Computed values

Within PBEsol ΔSCF on r²SCAN+rVV10 geometries, a surface Al atom (bonded to 3 O, and to I of the adsorbate; 0.5 Å above the adsorbate-free surface's top heavy atom) beside reacted HfI4 (split into HfI3 (on Al and O) and I (on Al)) on bare α-Al₂O₃ (0001) substrate (coverage = 0.73/nm2) (remark: its lab check passed, but had no case like this; other products may be lower) is found to have an E_B(Al 2p3/2) − E_B(substrate Al 2p3/2) of -0.79 eV.
An O atom (bonded to 1 In and 4 Zn at 1.96 to 2.40 Å) in a-InGaZnO₄ (cooling rate 3 K/ps) (quenched sample no. 5, free of defects) was studied in r2SCAN (remark: such values missed their lab check; a learned potential made the glass), where its ¹⁷O quadrupolar coupling constant C_Q equals -2.10 MHz and its η_Q equals 0.78.
The reaction BCl3 → BCl2* + Cl* (dissociative adsorption) on pristine α-quartz SiO₂(0001) reconstructed to close the surface with siloxane bridges (simulation box cross-sectional area: 1.44 nm2) was studied in r²SCAN+rVV10 (remark: one edge is a state of the slab's back), where its highest occupied level of the slab relative to the vacuum level before the reaction equals -8.78 eV and its pre-reaction slab LUMO (vs. vacuum) equals -2.26 eV.
Within HSE06, an O vacancy (charge +1; the missing O was bonded to 1 In, 2 Ga and 1 Zn; nearest metals Ga at 1.8 Å, Ga at 1.9 Å, In at 2.2 Å, Zn at 2.2 Å and In at 3.7 Å) in amorphous In-Ga-Zn-O (In:Ga:Zn = 2:1:1) (remark: not checked against measurements; a learned potential made the glass) is found to have an energy of charge state q minus the mean energy of states q−1 and q+1 (q is never stable when positive) of 1.62 eV.
Within PBEsol ΔSCF on r²SCAN geometries, a complex of interstitial fluorine and a germanium substitutional on gallium in GaN (charge 0, atom: F with 1 Ge at 1.95 Å, 2 Ga at 1.99 Å and 6 N at 2.28 to 2.42 Å, part of the defect) (remark: such values missed their lab check, which had only other elements) is found to have a ΔE_B(F 1s) relative to F_N (q = +2) of -2.55 eV.
A molybdenum substitutional on gallium in GaP (q = -1, defect density 1×10²⁰ cm⁻³, without phonon-carrier scattering) was studied in r²SCAN + T-matrix and Boltzmann transport (remark: this method missed its lab check on dopants that give free carriers), where its LTC at 300 K with the defect modelled solely by its mass difference ΔM equals 81.6 W/(m K).
the first transition state in the aqueous cleavage of the Si-O bond of Si(CH3)2-O in the ring Si(CH3)2O(SiH2O)2 (a cluster model of a low-k organosilicate) by HF (3 further explicit waters, etchant at 1 mol/L, associative path; at this point: Si-F forms and 2 H transfers) was studied in B3LYP-D4/C-PCM, where its internuclear distance of the scissile Si–O bond to the leaving group equals 1.840 Å, its unsigned wavenumber of the imaginary mode equals 545 cm-1, its forming Si–F bond distance equals 1.888 Å and its angle between the incoming and leaving groups at the reaction center equals 173 °.
Within HSE06 (relaxed in HSE06), interstitial H in amorphous In-Zn oxide (In:Zn = 1:2) (156-atom sample no. 7) (remark: a learned potential made the glass; not checked against measurements; the RPA puts such levels lower in energy; corrected for the glass's own relaxation) is found to have a depth of the (+1/-1) level below the conduction band edge with each charge state at its most stable site and only the hydride counted at -1 of -1.00 eV and an energy of the conduction band minimum relative to the (+1/-1) transition level, between each charge state's most favourable site of -0.63 eV.
a free-standing (100) film of 8 cation layers cut from tetragonal (P42/nmc) Hf0.5Zr0.5O2 (indexed on a 3.6 × 3.6 × 5.2 Å cell, Hf and Zr in alternate planes, with 2 H2O taken up on each face per 37 Å² cell) was studied in one-shot HSE06 on r²SCAN+rVV10 orbitals and geometries (remark: not checked against measurements), where its relative energy ΔE taking the bulk m-phase (P21/c) and isolated H₂O at 0 K as zero equals 163.1 meV per cation and its energy of the parent bulk crystal relative to the bulk monoclinic (P21/c) phase equals 125.5 meV per cation.
Within PBEsol ΔSCF on r²SCAN+rVV10 geometries, a surface Ti atom (bonded to H and 7 Si, and to C of the adsorbate; level with the adsorbate-free surface's top heavy atom) beside intact adsorbed SiMe3(NHSiMe3) on bare C54-TiSi2(001) (coverage 0.64 per nm²) (remark: its lab check passed, but had no case like this; the thin slab distorts; the surface is metastable, as it has a lower form; a bond of the surface opens) is found to have an E_B(Ti 2p3/2) − E_B(substrate Ti 2p3/2) of 0.52 eV.
Within r²SCAN+rVV10 on rescaled r²SCAN geometries, O at a vacancy trap site in Ti in P6₃/mmc (exposed to O₂ gas at 1 bar, equilibrium vacancy population, compound formation suppressed) (remark: not checked against measurements; a site further from the vacancy may bind it more; beyond the dilute limit, so only a formal value) is found to have a base-10 logarithm of the solid solubility of oxygen at 100 °C in atoms per matrix atom of 46.2, a base-10 logarithm of the solid solubility of oxygen at 400 °C in atoms per matrix atom of 23.9 and a base-10 logarithm of the solid solubility of oxygen at 800 °C in atoms per matrix atom of 13.6.
Within ωB97M-V//PBE0-D3(BJ), the gas-phase reaction YCl2(SMe) → YCl2 + SMe (remark: not checked against measurements) is found to have a bond strength as the dissociation enthalpy at T = 298 K of 364.3 kJ mol⁻¹, a reaction Gibbs free energy at 298 K and 1 bar of 319 kJ mol⁻¹, a reaction Gibbs free energy at 500 K and 1 bar of 286 kJ mol⁻¹ and a reaction Gibbs free energy at 700 K and 1 bar of 252 kJ mol⁻¹.
Be-doped wurtzite ZnO with Be on 8.33% of cation sites ((0001) film, +1% biaxial strain, one Zn₄₄Be₄O₄₈ SQS, single-domain) was studied in r²SCAN+rVV10 (remark: not checked against measurements), where its piezoelectric coefficient e33 equals 1.43 C/m2, its piezoelectric coefficient e31 equals -0.58 C/m2, its piezoelectric coefficient e15 equals -0.47 C/m2 and its clamped-film piezoelectric coefficient e31,f equals -1.33 C/m2.
Within PBE0-D3(BJ), gaseous InH2(SMe) is found to have a d(In-H), centre to ligand of 1.712 Å, a d(In-S), centre to ligand of 2.377 Å, a central In atomic charge from intrinsic atomic orbitals of 0.58 e and a Bader partial charge on the In centre of 1.14 e.
The reaction GeH2* → GeH* + H* (decomposition of an adsorbed fragment; the group's H moves to a surface Ge atom that is two bonds from its site) bridging the two atoms of one dimer (Ge and Ge) on otherwise clean Si(001)-(2×1) with a Ge top layer (slab model with a 2.36 nm² lateral cell) was studied in r²SCAN+rVV10 (remark: not checked against measurements; a state with two lone dangling bonds may have a lower, spin-polarized form), where its reaction energy ΔE equals -0.08 eV.
the surface reaction CNC(CH₃)NC* + O* ⟶ CNC(CH₂)NC* + OH* on the Ru(0001) slab was studied in RPBE//rev-vdW-DF2, where its ΔE‡ from the separately adsorbed reactants equals 1.85 eV.